crystal & symmetry & theory & result \\
\hline
Pb$_{12}$O$_{17}$ & P2/m & r²SCAN & ΔH$_f$ -1.12 eV/atom \\
tetragonal scheelite bismuth vanadium tetraoxide & - & HSE06 & computed band gap 3.24 eV \\